formula, symmetry, case, functional, remark, result
MoNiP, Pnma, "(001)-oriented surface, film 10.4 angstroms in thickness", PBEsol+DMFT, -, largest persistent d-electron local moment in the paramagnet 0.258 Bohr magnetons; largest instantaneous d-shell magnetic moment 1.815 Bohr magnetons; quasiparticle mass enhancement 1.215
chalcopyrite MgGeAs₂, -, "Cu_Ge defect, 1-in-10 replacement", PBEsol+DMFT, -, largest persistent d-electron local moment in the paramagnet 0.011 Bohr magnetons; largest instantaneous d-shell magnetic moment 0.299 Bohr magnetons
CuTiO₃, P-1, "N_O defect (site 3 of 3), 1-in-18 replacement", PBEsol+DMFT, -, largest persistent d-electron local moment in the paramagnet 0.846 Bohr magnetons; largest instantaneous d-shell magnetic moment 0.945 Bohr magnetons
Nb2Mn3Ge, R-3m, "neutral Ge vacancy, 24-atom cell", PBEsol+DMFT, -, largest persistent d-electron local moment in the paramagnet 1.857 Bohr magnetons; largest instantaneous d-shell magnetic moment 2.673 Bohr magnetons
AlB2-type VB₂, -, "S_B defect, 1-in-16 replacement", PBEsol+DMFT, -, largest persistent d-electron local moment in the paramagnet 0.221 Bohr magnetons; largest instantaneous d-shell magnetic moment 1.817 Bohr magnetons
Tb₂Co₂I, P6₃/mmc, -, PBEsol+DMFT, -, largest persistent d-electron local moment in the paramagnet 0.276 Bohr magnetons; largest instantaneous d-shell magnetic moment 1.456 Bohr magnetons
La2MnAuN, P4/mmm, "neutral La vacancy, 30-atom cell", PBEsol+DMFT, -, largest persistent d-electron local moment in the paramagnet 3.721 Bohr magnetons; largest instantaneous d-shell magnetic moment 3.858 Bohr magnetons
Ta2CrS6, P-31m, -, PBEsol+DMFT, -, largest persistent d-electron local moment in the paramagnet 2.569 Bohr magnetons; largest instantaneous d-shell magnetic moment 2.953 Bohr magnetons
ZrTiAg, P4/nmm, "(100)-oriented surface, film 10.4 angstroms in thickness", PBEsol+DMFT, -, largest persistent d-electron local moment in the paramagnet 0.546 Bohr magnetons; largest instantaneous d-shell magnetic moment 1.763 Bohr magnetons; quasiparticle mass enhancement 1.188
PdNi₃Se₆, R3, -, PBEsol+DMFT, -, largest persistent d-electron local moment in the paramagnet 0.135 Bohr magnetons; largest instantaneous d-shell magnetic moment 1.089 Bohr magnetons
Fe₁₃Ge₃, Pm-3m, "As_Ge defect, 1-in-6 replacement", PBEsol+DMFT, -, largest persistent d-electron local moment in the paramagnet 2.425 Bohr magnetons; largest instantaneous d-shell magnetic moment 2.652 Bohr magnetons
TiNbVSn, F-43m, "(110)-oriented surface, film 6.8 angstroms in thickness", PBEsol+DMFT, -, largest persistent d-electron local moment in the paramagnet 1.593 Bohr magnetons; largest instantaneous d-shell magnetic moment 2.478 Bohr magnetons; quasiparticle mass enhancement 1.940
FePt₄Pd, P4/mmm, "(110)-oriented surface, film 5.8 angstroms in thickness", PBEsol+DMFT, -, largest persistent d-electron local moment in the paramagnet 2.893 Bohr magnetons; largest instantaneous d-shell magnetic moment 3.032 Bohr magnetons
trirutile-type NiTa₂O₆, -, -, PBEsol+DMFT, -, largest persistent d-electron local moment in the paramagnet 1.858 Bohr magnetons; largest instantaneous d-shell magnetic moment 1.901 Bohr magnetons
Mo₂VSnS₈, P3m1, "Va_Mo[0] defect (site 2 of 2), periodic cell with 36 atoms", PBEsol+DMFT, -, largest persistent d-electron local moment in the paramagnet 0.556 Bohr magnetons; largest instantaneous d-shell magnetic moment 1.832 Bohr magnetons
FeGe₂, I4/mcm, -, PBEsol+DMFT, -, largest persistent d-electron local moment in the paramagnet 0.915 Bohr magnetons; largest instantaneous d-shell magnetic moment 1.891 Bohr magnetons; quasiparticle mass enhancement 2.558
Ni₂PO₅, Fddd, "C_P defect, 1-in-4 replacement", PBEsol+DMFT, -, largest persistent d-electron local moment in the paramagnet 1.408 Bohr magnetons; largest instantaneous d-shell magnetic moment 1.646 Bohr magnetons
BaFe2F8, C2, "Cl substituting for F (site 2 of 4), 1 in 24", PBEsol+DMFT, -, largest persistent d-electron local moment in the paramagnet 4.810 Bohr magnetons; largest instantaneous d-shell magnetic moment 4.828 Bohr magnetons
ScFeCo₂Sb₂, Pmn2₁, -, PBEsol+DMFT, -, largest persistent d-electron local moment in the paramagnet 2.393 Bohr magnetons; largest instantaneous d-shell magnetic moment 2.659 Bohr magnetons
Ti₅Ni₄P₄, P-1, "Va_Ti[0] defect (11-fold site), periodic cell with 26 atoms", PBEsol+DMFT, -, largest persistent d-electron local moment in the paramagnet 0.163 Bohr magnetons; largest instantaneous d-shell magnetic moment 1.627 Bohr magnetons
CaCu₂O₃, Pmmn, "(100)-oriented surface, film 4.1 angstroms in thickness", PBEsol+DMFT, -, largest persistent d-electron local moment in the paramagnet 0.835 Bohr magnetons; largest instantaneous d-shell magnetic moment 0.938 Bohr magnetons
Cr3Ge, Pm-3n, "Cd substituting for Cr, 1 in 24", PBEsol+DMFT, -, largest persistent d-electron local moment in the paramagnet 0.513 Bohr magnetons; largest instantaneous d-shell magnetic moment 2.052 Bohr magnetons
orthorhombic YNiO₃ perovskite, -, "(100)-oriented surface, film 5.5 angstroms in thickness", PBEsol+DMFT, -, largest persistent d-electron local moment in the paramagnet 0.965 Bohr magnetons; largest instantaneous d-shell magnetic moment 1.354 Bohr magnetons
MnAu₂Sn₆, Immm, -, PBEsol+DMFT, -, largest persistent d-electron local moment in the paramagnet 2.687 Bohr magnetons; largest instantaneous d-shell magnetic moment 3.031 Bohr magnetons
B2 Mo₀.₅W₀.₅, -, -, PBEsol+DMFT, -, largest persistent d-electron local moment in the paramagnet 0.000 Bohr magnetons; largest instantaneous d-shell magnetic moment 1.713 Bohr magnetons
Sc₃RhCo₂, P4/mmm, "(101)-oriented surface, film 5.9 angstroms in thickness", PBEsol+DMFT, -, largest persistent d-electron local moment in the paramagnet 0.398 Bohr magnetons; largest instantaneous d-shell magnetic moment 1.442 Bohr magnetons; quasiparticle mass enhancement 1.485
Ta₂Nb₂Ir, Fmmm, -, PBEsol+DMFT, -, largest persistent d-electron local moment in the paramagnet 0.016 Bohr magnetons; largest instantaneous d-shell magnetic moment 1.718 Bohr magnetons; quasiparticle mass enhancement 1.041
Sc₂CoSi₂, P4/mbm, "(100)-oriented surface, film 6.1 angstroms in thickness", PBEsol+DMFT, -, largest persistent d-electron local moment in the paramagnet 0.165 Bohr magnetons; largest instantaneous d-shell magnetic moment 1.387 Bohr magnetons; quasiparticle mass enhancement 1.106
NbNiGe, Pnma, "(100)-oriented surface, film 6.2 angstroms in thickness", PBEsol+DMFT, -, largest persistent d-electron local moment in the paramagnet 0.344 Bohr magnetons; largest instantaneous d-shell magnetic moment 1.819 Bohr magnetons; quasiparticle mass enhancement 1.266
BaSrFeO₄, Cmcm, "Hᵢ[0] defect, periodic cell with 28 atoms", PBEsol+DMFT, -, largest persistent d-electron local moment in the paramagnet 4.405 Bohr magnetons; largest instantaneous d-shell magnetic moment 4.470 Bohr magnetons
HfTi3Cr3N7, I4mm, "O substituting for N (site 6 of 7), 14.3% O", PBEsol+DMFT, not the ground state, largest persistent d-electron local moment in the paramagnet 3.804 Bohr magnetons; largest instantaneous d-shell magnetic moment 3.909 Bohr magnetons
TiSe, Cmme, -, PBEsol+DMFT, -, largest persistent d-electron local moment in the paramagnet 0.181 Bohr magnetons; largest instantaneous d-shell magnetic moment 1.597 Bohr magnetons; quasiparticle mass enhancement 1.228